PBEsol on r2SCAN+rVV10 geometries gives Ca_Ga at the 180° domain wall parallel to (21-30) in hexagonal wurtzite GaN (an IDB* with a kink every 2½ cells, whose step moves those kinks, charge -1, one defect per 87 Å² of wall) (remark: not checked against measurements; uncorrected for its images' field, which can attract the wall) a barrier to the wall stepping through the defect in the more favorable direction of 0.852 eV, an activation energy of the single wall step that crosses the defect, taken in the harder direction of 0.866 eV, an overall activation energy for the domain wall to cross the defect, easier direction of 1.321 eV and a highest overall energy barrier for domain-wall motion past the defect in the harder direction of 1.406 eV.